First-principles data

Na single atom + 2 V_S2 (adjacent columns) in free-standing 1H-WS$_2$ monolayer (at the transition state for passing through) was studied in r²SCAN+rVV10, where its deformation energy of the sheet equals 2.40 eV.

The point defect P$_{\mathrm{F}}$ in trigonal YOF was studied in r²SCAN with HSE06 band edges, where its zero-phonon line energy E$_{ZPL}$ for capture of a hole by the defect with charge 0 equals 3.34 eV, its reorganisation energy λ for hole capture by a centre of charge 0 equals 1.09 eV, its ⟨ħω⟩ (h⁺ capture, initial q = 0) equals 58 meV, its lower limit of the Huang-Rhys parameter for hole capture at q = 0 equals 18.6, its classical nonradiative hole-trapping barrier (defect charge 0 before capture) equals 1.16 eV and its FWHM at room temperature of the luminescence from hole capture by a centre of charge 0 equals 0.66 eV.